Computed values

* pseudowollastonite-type YSiO2N (C2/c), Mg-on-Y substitution, site 4e at 0 0.01 0.25: r²SCAN with HSE06 band edges (remark: further charges may be stable; By its imaginary polar vibration the perfect crystal would distort at 0 K, and these numbers are for the undistorted form) no. of unpaired electrons for defect charge 0 1, no. of unpaired electrons for defect charge -1 0.00
* (100)-oriented monoclinic InSb3S6 surface (P21/m), outermost layer S, subsurface Sb, from the bulk band edges: r²SCAN+rVV10 electron affinity χ 4.00 eV